Computed values

[PW91] C2Si (P3m1, no. 156), (11-20)-oriented surface, 7.4 Å film: vacuum work function = 4.90 eV
[LDA] rhombohedral graphite (C) (R-3m), neutral O interstitial, 32-atom cell, from the pure elements (remark: doubtful: it includes the strain energy of another functional's geometry): formation energy = 1.93 eV
[PBE] TaNb3C3 (R3m), neutral C vacancy (site 1 of 3), under +1.5% of biaxial strain in the (0001) plane (on the ordered crystal's own axes), 28-atom cell: mean density of states in a window of roughly ±0.4 eV centred on E_F = 0.483 states/eV per atom
[PBE+D3(BJ)] 4H-SnSe2 (P63mc), sheet, 3 layers: calculated lowest direct bandgap = 0.786 eV [lab value: bulk SnSe2 (CdI2 type, P-3m1): smallest direct gap = 1.97 eV (single crystal, 77 K, allowed direct transitions, optical absorption edge)]
[rev-vdW-DF2] NbYSe4 (P2/m, no. 10), Mo substituting for Nb (MoNb), 1 in 4: mean density of states in a window of roughly ±0.4 eV centred on E_F = 0.358 states/eV per atom
[HSE06] NiLuP (F-43m, no. 216), (110)-oriented surface, 8.2 Å film (remark: doubtful: the step to a band edge, which was taken from another method's bands, may not hold here): IP = 3.09 eV
[PBE] ZnMg3Si4N8 (P1, no. 1): average bond length from Zn to its 4 closest atoms = 2.082 angstrom
[RPBE] Hf2TaNbN4 (P3m1): mean density of states in a window of roughly ±0.4 eV centred on E_F = 0.266 states/eV per atom
[LDA] chalcopyrite GaCuSe2: calculated HOMO-LUMO energy gap ΔE_HL = 0.069 eV
[LDA] CdZn4Te5 (R3m), (11-20) surface, 4.3 Å film: E_vac − E_CBM = 3.00 eV
[LDA] fluorite-type CoSi2, neutral Si self-interstitial (Si_i), 48-atom cell: largest displacement of a host atom = 2.037 angstrom
[PBE] Ru2PSb (Pmn2_1, no. 31), (100)-oriented surface, 6.3 Å film: vacuum work function = 4.76 eV
[MACE-MPA-0 (machine-learned potential)] nickeline (NiAs) (P6_3/mmc, no. 194), (10-10)-oriented surface, 15.6 Å film: surface energy per unit area = 0.79 J/m^2
[PBE] TiInAs2 (P3m1, no. 156), (11-20)-oriented surface, 8.4 Å film: vacuum work function = 4.69 eV
[HSE06@PBE] Ge4Te3Se, sheet: E_vac − E_CBM = 3.23 eV
[PBEsol] Fe2Mn (P-3m1, no. 164), (10-10)-oriented surface, 13.6 Å film: mean distance to the closest neighbouring atom = 2.358 angstrom, geometric slab thickness excluding atomic radii = 12.52 angstrom, shortest interatomic distance d_min = 2.250 angstrom
[PBE] alpha-Ti (P63/mmc), (0001) surface, 7.0 Å film: mean distance to the closest neighbouring atom = 2.795 angstrom, geometric slab thickness excluding atomic radii = 4.440 angstrom, shortest interatomic distance d_min = 2.795 angstrom
[LDA] TiSe (Pnma, no. 62), (100)-oriented surface, 6.4 Å film: vacuum work function = 4.87 eV
[r2SCAN+D3(BJ)] Cd2Cl3Br (P3m1, no. 156), Se substituting for Br (SeBr), 1 in 4 (remark: doubtful: it includes the strain energy of another functional's geometry): substitutional energy = 2.51 eV
[PBE] HfTiO4 (Pmma), Nb substituting for Ti, 1 in 4 (remark: doubtful): net μ_spin per cell = 0.228 μ_B, maximum spin magnetic moment on a single atom = 0.218 μ_B
[LDA] fct PtFe, (110)-oriented surface, 11.4 Å film: mean density of states in a window of roughly ±0.2 eV centred on E_F = 0.931 states/eV per atom, maximum spin magnetic moment on a single atom = 2.968 μ_B
[PBEsol] LaSiGeNbO8 (I-4m2, no. 119) (remark: doubtful): average electron effective mass = 2.73 m_0
[PBEsol] ScBiSeTe2, neutral Te-site vacancy (VTe) (next to 1 Bi and 2 Sc) in a sheet, 20-atom cell: thickness between the outermost atoms = 6.943 angstrom, average outward relaxation of the first-neighbor shell around the defect = -0.050 angstrom, largest displacement of a host atom = 0.450 angstrom
[PBE+D3(BJ)] β-Si3N4 (P6_3/m, no. 176), (0001)-oriented surface, 4.4 Å film (remark: doubtful: it includes the strain energy of another functional's geometry): surface energy per unit area = 3.20 J/m^2 [lab value: Si3N4 (phase not stated): mean surface energy = 1.8 J/m² (clean powder)]